Simulation summary

DFT (PBEsol) run on FeLi2O2 (Immm) finished: longitudinal acoustic velocity (polycrystalline average) = 6.894 km/s, v_t (polycrystal) = 3.866 km/s, Θ_D (elastic) = 608.1 K
r2SCAN meta-GGA run on MoS9W2 (Cmmm), under an applied pressure of 3 GPa finished: density of states within about 0.4 eV of the Fermi energy = 0.547 states/eV per atom
DFT (PBEsol) run on Si4W3Zr (Pmm2), [001]–[010] shear strain: +4.5% finished: computed band gap E_g = 0.00 eV
DFT (PBEsol) run on LaO6RuSc2 (R3), [0001]–[1-100] shear strain: +6.75% finished: average nearest-neighbor distance ⟨d_NN⟩ = 2.054 Å, d_min(Ru–first shell) = 2.007 Å, maximum distance from Ru to its first-shell neighbors = 2.219 Å
SCAN run on C2LiO6V (R32) (remark: doubtful: it includes the strain energy of another functional's geometry) finished: E_f = -1.88 eV per atom
DFT (PBEsol) run on HfRhSiP (P4/nmm) finished: ρ = 9.289 g cm⁻³, average nearest-neighbor distance ⟨d_NN⟩ = 2.539 Å, lattice constant a = 3.697 Å, c = 8.907 Å, average distance from the Rh site to its 8 nearest neighbors = 2.506 Å
PBE+U run on K2O6TaV (Fm-3m), constrained to the K2TaNbO6 lattice finished: computed minimum direct energy gap = 0.641 eV
DFT (PBE) run on GeN2OSi (P21), (001) biaxial strain, ε = -1.2% finished: electron effective mass m* = 0.43 m_0